Compound; Space group; Functional; Shortest distance from Hg to its first shell of neighbours [Å]; Longest distance from Hg to its first shell of neighbours [Å]
HgPtCl6; C2/m; HSE06+D3; 2.597; 2.922
Zn₂HgAsI₃; #6; HSE; 2.510; 2.510